At the SevenNet-0 (machine-learned potential) level, ordered Ge0.75Si0.25 in R-3m, rhombohedral (+3% biaxial strain in the (0001) plane) shows a volume of 23.4 Å³/atom. At the r²SCAN+rVV10 level, β-brass (CuZn) in Pm-3m, cubic shows a density of states within about 0.2 eV of the Fermi level of 0.235 states/eV per atom and a mean Fermi velocity of 14.06 10⁵ m/s.